DFT results

Ca2LaN2 (No. 166); vdW-DF-cx; density: 3.79 g/cm³; decomposition energy ΔEd (compound minus competing phases): 21 meV/atom; DOS at EF: 0.18 per eV per atom
MgOs2O6 (No. 136), temperature: 300, grain: 50; r2SCAN; four-phonon contribution to the total scattering rate of heat-carrying phonons at 300 K (BTE, r2SCAN): 2.3 %; thermal-conductivity-weighted median phonon mean free path at 300 K from r2SCAN BTE calculations: 93.6 nm; r2SCAN lattice thermal conductivity for 50 nm grains normalized to the bulk value at 300 K: 38 %
BiSb3 (P21/m); r2SCAN; formation energy from the elements: 0.01 eV atom⁻¹
hexagonal TiB2; phonons alone in PBEsol, at 300 K; electronic mean free path ℓ at T = 300 K: 41.3 nm